Computed values

We ran DFT (r2SCAN) on the (1 0 1) surface plane of UHf₂₃CO₂₃N₁₆ [Pm] and found that its surface energy is 1.33 J/m².
We ran DFT (r2SCAN) on the (2 1 -1) surface plane of Ba₄WO₇ [P2₁/c] and found that its surface energy is 0.61 J/m².
When Zr₁₅SbO₇N₁₇ [P1] is calculated with DFT (r2SCAN), the net magnetic moment is 0.00 μB per atom.
We ran r2SCAN+rVV10 on Ba₇LaO₈ [Fm-3m] and found that its bulk modulus is 86 GPa.
When the (1 0 -1) surface plane of Cu₂IrO₅ [C2/c] is calculated with DFT (r2SCAN), the work function is 6.39 eV.
We ran DFT (r2SCAN) on RbHf₂N₃ [P-3m1] and found that its calculated band gap is 1.96 eV.
When the (10-10) surface plane of Na₄Li₃Ag₂Mg₃Te₈ [P3m1] is calculated with DFT (r2SCAN), the surface energy is 0.37 J/m².
We ran DFT (r2SCAN) on NaTi9Ta4NS25 [P1] and found that its formation energy is -1.41 eV per atom.